First-principles data

Sr5Ga6O14 (space group P21/c) by r²SCAN+rVV10 → volume 14.4 Å3/atom
LaUO4 (space group Fddd) by r2SCAN (remark: the magnetic order is undecided) → highest magnetic moment on any atom 0.89 Bohr magnetons, μ_0M_s 0.14 T, ferromagnetic stabilization energy relative to the lowest competing magnetic order 0.0 meV per magnetic atom
Sn2RhCa (space group Cmcm, #63), (021) slab by r2SCAN → work function φ 3.49 eV
La5Sb3 (space group P63/mcm), compare: mixture by RPBE against the same mixture relaxed again → energy above the competing-phase mixture (RPBE) -3 meV/atom
wurtzite-stannite CdCu2SiSe4 by an optimally tuned hybrid with spin-orbit coupling → calculated electronic band gap 1.73 eV
CuPt2Se4 (space group P2/m) by r²SCAN+rVV10 → G-modulus 34 GPa, Young's modulus (Y) 90 GPa
perovskite TmLaO3 by r2SCAN (remark: 4f moments left out) → magnetic moment per atom 0.00 μB/atom
alpha′-europium orthosilicate, (101) slab by RPBE (remark: relaxed again to a volume 8% larger than its try's) → RPBE-calculated hydrogen adsorption energy ΔE_H* 1.14 eV
Cu2BeSiTe4 (space group I-42m), face: (1 0 2) by a search for surface states (r²SCAN) (remark: a narrow gap among heavy atoms, without spin-orbit coupling) → calculated surface bandgap E_g 0.00 eV
Hg5Cd3 (space group C2/m) by r²SCAN+rVV10 → magnetic moment per atom 0.00 μB/atom
La3Nd2Sn4 (space group P21/c), (100) surface by r²SCAN+rVV10 → surface energy σ 1.04 J/m2
MoSc3O6 (space group R-3, #148) by TASK → calculated difference between the minimum direct gap and the fundamental gap with the TASK functional 0.03 eV
Ni3Si4 (space group R-3m, #166), (10-14) slab, no spin by r2SCAN → work function φ 4.80 eV
Ca8Mg8SbO32As7F8 (space group C2, #5), (001) slab by r2SCAN (remark: may be polar) → surface energy σ 1.16 J/m2
WTi3C4 (space group I4/mmm, #139) by r2SCAN → crystallographic density D_x 7.71 g/cm3, energy above the lowest-energy combination of other phases 15 meV/atom, atomization energy per atom 7.35 eV per atom, total DOS at the Fermi energy 0.27 per eV per atom
Sr3SiO5 (tristrontium silicate) (space group I4/mcm, #140) by r²SCAN+rVV10 → compression modulus 99 GPa
CoBa3N3 (space group P63/m, #176), (10-12) slab by r2SCAN → surface energy σ 0.56 J/m2
ZrBi24Sb7S48 (space group P1, #1) by r²SCAN+rVV10 → magnetic moment per atom 0.00 μB/atom
OsSi2 (space group Cmce) by r²SCAN+rVV10 → compression modulus 225 GPa
ZnNi3B2 (space group C2/m, #12), (001) slab by r2SCAN (remark: on (001), nearest to Ni) → energy barrier for dissociating gaseous H2 on the surface (r²SCAN) 0.48 eV, r2SCAN transition-state energy for H2 dissociation 0.48 eV
MgCu2Sr2O2S2 (space group I4/mmm, #139) by HSE06 → calculated E_g^dir 2.79 eV, calculated fundamental gap including spin–orbit effects 2.79 eV, crystallographic density D_x 4.95 g/cm3, energy above the lowest-energy combination of other phases 76 meV/atom
alpha-bismuth(III) arsenate by the study of doping limits (r²SCAN, against HSE06's band edges) → p-type doping limit above the VBM 1.56 eV
CoMoTi4 (space group Cmmm, #65) by r2SCAN → volume 15.6 Å3/atom
BaTa2O6 (space group P-31m), Bi on Ba's site by the study of a defect in HSE06 (with r²SCAN's lattice and size correction) → donor level below the CBM (HSE06) 1.57 eV, HSE06 defect acceptor level above the VBM 4.71 eV, deepest defect level from the nearest band edge (HSE06) 1.57 eV